When Mg₂SrZn₂ (space group I4/mmm, tetragonal) is calculated with PET-MAD-S 1.6 (machine-learned potential), the lowest zone-centre optic mode frequency (negative when imaginary) is 101.9 cm^-1. We ran GGA-PBEsol on BaBiHgNa (space group F4̄3m, cubic) and found that its lowest zone-centre optic mode frequency (negative when imaginary) is 44.30 cm^-1. When AlIn₂Sc₅ (space group I4/mmm, tetragonal) is calculated with MACE-MPA-0 (machine-learned potential) (remark: doubtful: it relaxed to a cell whose proportions differ from the given one's by over 8%), the lowest zone-centre optic mode frequency (negative when imaginary) is 108.6 cm^-1. We ran PET-MAD-S 1.6 (machine-learned potential) on SrMgAg2Zn2 (space group P-3m1) and found that its lowest zone-centre optic mode frequency (negative when imaginary) is 59.72 cm^-1. We ran PET-OMat-S (machine-learned potential) on AsAuHLa (space group P3m1, trigonal) and found that its lowest zone-centre optic mode frequency (negative when imaginary) is 81.34 cm^-1. We ran MACE-MPA-0 (machine-learned potential) on Fe₂Hf₃Si₄ (space group C2/m, monoclinic) and found that its lowest zone-centre optic mode frequency (negative when imaginary) is 76.88 cm^-1. We ran MACE-MPA-0 (machine-learned potential) on IrPtTi (space group P6₃/mmc, hexagonal) and found that its lowest zone-centre optic mode frequency (negative when imaginary) is 75.47 cm^-1. We ran GGA-PBEsol on MnFe3PtNi3 (space group Imm2) and found that its lowest zone-centre optic mode frequency (negative when imaginary) is 118.0 cm^-1. We ran PET-MAD-S 1.6 (machine-learned potential) on Fr2Te3 (space group Cmc21) and found that its lowest zone-centre optic mode frequency (negative when imaginary) is 19.99 cm^-1. We ran SevenNet-l3i5 (machine-learned potential) on IrV₈ (space group I4/mmm, tetragonal) and found that its lowest zone-centre optic mode frequency (negative when imaginary) is 82.70 cm^-1. We ran PET-OMat-S (machine-learned potential) on Al₂CuNi (space group Fm3̄m, cubic) and found that its lowest zone-centre optic mode frequency (negative when imaginary) is 143.2 cm^-1. When AlAsSSi (space group P3m1, trigonal) is calculated with rVV10, the lowest zone-centre optic mode frequency (negative when imaginary) is 82.45 cm^-1.